{"formula": "zinc-blende BP", "sg": "F-43m, #216", "xc": "GW (G0W0 from PBE)", "computed band gap [eV]": 1.97, "experimental value": "band gap = 2.1 eV (indirect)"}
{"formula": "GaBP2", "sg": "P3m1", "case": "+3% biaxial strain in the (0001) plane", "xc": "GW (G0W0 from PBE)", "computed band gap [eV]": 1.27}
{"formula": "Ca2SeTe", "sg": "P4/mmm, #123", "xc": "PBE0", "computed band gap [eV]": 3.21}
{"formula": "C4Ta3V", "sg": "Cmmm, #65", "xc": "DFT (r2SCAN)", "computed band gap [eV]": 0.00}